Task: estimate the RPBE//r2SCAN+rVV10 result for the reaction 1/2 Cl2(g) → Cl(surface) on Ru(0001) surface carrying 11.9 adsorbed chlorine atoms per nm², with no termination before adsorption (0.76 nm² cell) (remark: r2SCAN+rVV10 missed its lab check).
Answer: mean reaction energy (from zero up to this coverage) -1.19 eV and mean reaction energy (from 7.9 per nm² up to this coverage) -0.22 eV

Q: What does PBEsol ΔSCF on r2SCAN+rVV10 geometries give for a C atom (in CH3; bonded to 3 H, and to Al of the surface) of reacted AlMe3 (split into C2H6Al (on F) and CH3 (on Al)) on amorphous Al2O3 with 7.2 F atoms/nm² (coverage 0.90 per nm²) (remark: not checked against measurements; one small patch, and a learned potential made the glass; the surface is metastable, as it has a lower form; other products may be lower)?
A: The core-level C 1s binding-energy shift (relative to C bonded to 3 H and Al in gaseous AlMe3) is 0.31 eV.